DFT-PBEsol run on wurtzite-structure GaN containing 8.33 at.% lithium and 8.33 at.% niobium relative to total cations, stress-free, Ga40Li4Nb4N48 SQS supercell, one configuration (remark: not checked against measurements) finished: longitudinal sound speed along c at open circuit = 6.94 km/s
r²SCAN+rVV10 run on wurtzite-structure AlN containing 25 at.% magnesium and 12.5 at.% vanadium relative to total cations, stress-free, Al30Mg12V6N48 SQS supercell, one configuration (remark: the gap is narrow, which makes responses unsure) finished: longitudinal sound speed along c at open circuit = 9.19 km/s
DFT (LDA) run on wurtzite-structure AlN containing 25 at.% magnesium and 25 at.% germanium relative to total cations, stress-free, Al24Mg12Ge12N48 SQS supercell, one configuration finished: longitudinal sound speed along c at open circuit = 9.28 km/s
r²SCAN+rVV10 run on wurtzite Ga0.75Sc0.25N with B on 8.33% of the cation sites, stress-free, one quasi-random Ga32Sc12B4N48 cell (remark: not checked against measurements) finished: longitudinal sound speed along c at open circuit = 7.50 km/s
r²SCAN+rVV10 run on lutetium-doped wurtzite Ga0.75Sc0.25N (2.08% of cation sites), stress-free, Ga35Sc12LuN48 SQS supercell, one configuration (remark: not checked against measurements) finished: longitudinal sound speed along c at open circuit = 7.18 km/s
DFT (LDA) run on hexagonal wurtzite Al0.67Sc0.33N with a cation-site Ca fraction of 8.33% and an anion-site O fraction of 8.33%, stress-free, Al28Sc16Ca4N44O4 SQS supercell, one configuration finished: longitudinal sound speed along c at open circuit = 8.33 km/s
DFT (LDA) run on wurtzite-structure AlN containing 8.33 at.% calcium and 8.33 at.% zirconium relative to total cations, (0001) film, -1% biaxial strain, one Al40Ca4Zr4N48 SQS (remark: not checked against measurements) finished: longitudinal sound speed along c at open circuit = 9.49 km/s
r²SCAN+rVV10 run on wurtzite GaN with Mg on 6.25% of the cation sites and compensating vacancies on 2.08% of the N sites, stress-free, one quasi-random Ga45Mg3N47 cell (remark: not checked against measurements) finished: longitudinal sound speed along c at open circuit = 8.00 km/s
DFT (LDA) run on wurtzite Al0.67Sc0.33N in which Be replaces 6.25% of the cations and 2.08% of the N sites are left vacant for charge compensation, stress-free, Al29Sc16Be3N47 SQS supercell, one configuration finished: longitudinal sound speed along c at open circuit = 8.50 km/s
DFT-r2SCAN run on wurtzite ZnS with Ca on 16.7% of the cation sites, stress-free, one quasi-random Zn40Ca8S48 cell (remark: not checked against measurements) finished: longitudinal sound speed along c at open circuit = 5.10 km/s
DFT-PBEsol run on yttrium-doped wurtzite Al0.75Sc0.25N (8.33% of cation sites), (0001) film, +3% biaxial strain, one Al32Sc12Y4N48 SQS (remark: not checked against measurements) finished: longitudinal sound speed along c at open circuit = 7.94 km/s
DFT-PBEsol run on calcium-doped wurtzite ZnO (25% of cation sites), (0001) film, 0% biaxial strain, one Zn36Ca12O48 SQS (remark: not checked against measurements) finished: longitudinal sound speed along c at open circuit = 5.81 km/s
DFT (LDA) run on wurtzite AlN with Mg on 4.17% of the cation sites and Hf on 4.17% of the cation sites, stress-free, one quasi-random Al44Mg2Hf2N48 cell finished: longitudinal sound speed along c at open circuit = 9.88 km/s
DFT-PBEsol run on wurtzite Ga0.75Sc0.25N with La on 16.7% of the cation sites, stress-free, one quasi-random Ga28Sc12La8N48 cell (remark: not checked against measurements) finished: longitudinal sound speed along c at open circuit = 6.22 km/s
r²SCAN+rVV10 run on wurtzite AlN with Ca on 8.33% of the cation sites and Ge on 8.33% of the cation sites, stress-free, one quasi-random Al40Ca4Ge4N48 cell finished: longitudinal sound speed along c at open circuit = 10.09 km/s
DFT (LDA) run on wurtzite GaN, (0001) film at -3% biaxial strain (remark: not checked against measurements) finished: longitudinal sound speed along c at open circuit = 8.57 km/s